{"compound": "cubic LaOF", "space_group": "F-43m", "method": "G0W0 from r²SCAN", "theoretical E_g,dir − E_g (G0W0, no excitonic effects) [eV]": 0.00}
{"compound": "CsF3", "space_group": "R-3m", "method": "G0W0 from r²SCAN", "theoretical E_g,dir − E_g (G0W0, no excitonic effects) [eV]": 0.05}
{"compound": "RaAsS3", "space_group": "P21/c", "method": "G0W0 from r²SCAN", "theoretical E_g,dir − E_g (G0W0, no excitonic effects) [eV]": 0.01}
{"compound": "Si2PF11", "space_group": "P3m1", "method": "G0W0 from r²SCAN", "theoretical E_g,dir − E_g (G0W0, no excitonic effects) [eV]": 0.49}